r²SCAN gives monoclinic VTaAg4P2O12 [#8] (remark: doubtful: it includes the strain energy of another functional's geometry) a ΔH_mix relative to Ag2VPO6 (C2/m) and Ag2TaPO6 (C2/m) of 6.759 meV/atom.